{"compound": "silicon dangling bond with three carbon back bonds near the interface between SiO2 and the polar surfaces of 4H-SiC", "system": "0.8 Å into the 4H-SiC from interface 1, the Si face, (0001), of 4H-SiC against SiO2, total charge 0, reaction: Si• + H2 → Si-H + H", "method": "HSE06 + transition-state theory with a kT/h prefactor", "remark": "one path at one site in one model; the released atom ends up bonded, not free; this method missed its lab check", "log10 of the ZPE-corrected forward rate constant in s⁻¹ at 125 °C": 2.2, "log10 of the ZPE-corrected forward rate constant in s⁻¹ at 400 °C": 6.8, "log10(k_rev/s⁻¹) with zero-point energy correction at 125 °C": -10.9, "log10(k_rev/s⁻¹) with zero-point energy correction at 400 °C": -1.0}
{"compound": "threefold-coordinated Si atom with one dangling bond and three Si neighbours, near the interface between SiO2 and Si(001) (model no. 3)", "system": "0.8 Å into the Si from interface 2, total charge +1, reaction: Si-H + H on an anion → bare Si + H2", "method": "HSE06 + transition-state theory with a kT/h prefactor", "remark": "one path at one site in one model; the H2 is bound to the site; the reactants have a lower arrangement; this method missed its lab check", "log10 of the ZPE-corrected forward rate constant in s⁻¹ at 125 °C": 10.7, "log10 of the ZPE-corrected forward rate constant in s⁻¹ at 400 °C": 11.9}
{"compound": "O-vacancy defect near the interface of an amorphous SiO2 film on amorphous InGaZnO4", "system": "5.9 Å into the amorphous SiO2 from interface 2, total charge 0, reaction: Si-Si + H2O → Si-OH + H-Si", "method": "HSE06 + transition-state theory with a kT/h prefactor", "remark": "one path at one site in one model; not checked against measurements", "log10 of the ZPE-corrected forward rate constant in s⁻¹ at 125 °C": -10.1, "log10 of the ZPE-corrected forward rate constant in s⁻¹ at 400 °C": -0.4, "log10(k_rev/s⁻¹) with zero-point energy correction at 125 °C": -9.0, "log10(k_rev/s⁻¹) with zero-point energy correction at 400 °C": 0.2}